DFT results

Q: What does r2SCAN give for manganese incorporated on the indium site (MnIn) in a-In2O3 (mean over sites, Fermi level at the valence band's top, against δ-Mn and tetragonal In) (remark: the same calculation in HSE06 failed its lab check; a learned potential made the glass; only 3 of 6 sites gave a value)?
A: The formation energy in charge state -1 is 1.97 eV.

Task: estimate the HSE06 result for a-Si14.5Sr13.7Al7.4Ti3.5O60.9 (remark: a learned potential made the glass).
Answer: calculated electronic band gap taking tail states into account 5.126 eV

Task: estimate the r2SCAN+rVV10 result for amorphous Pb50Ta50 oxide (remark: a learned potential made the glass; this method failed its lab check; its conductivities tend to be low).
Answer: κAF(600 K) 0.507 W/m·K

Task: estimate the r2SCAN+rVV10 result for a-Al20.6Zr14.3Hf1.8O63.2 (remark: a learned potential made the glass; this method failed its lab check; its conductivities tend to be low).
Answer: κAF(100 K) 0.442 W/m·K, κAF(150 K) 0.665 W/m·K, κAF(200 K) 0.836 W/m·K, κAF(250 K) 0.963 W/m·K, κAF(400 K) 1.17 W/m·K and κAF(500 K) 1.24 W/m·K

Q: What does r2SCAN+rVV10 give for a-Si–O–Sr (24.1 at.% Si, 62 at.% O and 13.9 at.% Sr) (remark: a learned potential made the glass)?
A: The constant-volume specific heat (harmonic approximation, 100 K) is 0.252 kJ/(kg K), the constant-volume specific heat (harmonic approximation, 150 K) is 0.363 kJ/(kg K), the constant-volume specific heat (harmonic approximation, 200 K) is 0.449 kJ/(kg K), the constant-volume specific heat (harmonic approximation, 250 K) is 0.519 kJ/(kg K), the constant-volume specific heat (harmonic approximation, 300 K) is 0.575 kJ/(kg K) and the constant-volume specific heat (harmonic approximation, 400 K) is 0.659 kJ/(kg K).

Task: estimate the HSE06 result for an interstitial copper atom (Cu_i) in a-Ga2O3 (mean of the individual site values) (remark: this method failed its lab check; a learned potential made the glass).
Answer: (2+/+) CTL above the VBM 2.06 eV and (2+/+) CTL below the CBM 1.69 eV

Q: What does r2SCAN+rVV10 give for a-Zn20Ge10.4Si9.6O60 (remark: a learned potential made the glass; this method failed its lab check; its conductivities tend to be low)?
A: The κAF(600 K) is 0.751 W/m·K.

Task: estimate the r2SCAN+rVV10 result for a-GeAsTeSe (atomic ratio Ge:As:Te:Se = 15:27:15:43) (remark: a learned potential made the glass).
Answer: ion-clamped dielectric constant 8.60 and static dielectric constant κ 12.6